First-principles data

DFT-r2SCAN run on ordered Rb0.5Na0.5MgF3 [I4mm, No. 107] finished: energy of formation = -3.49 eV per atom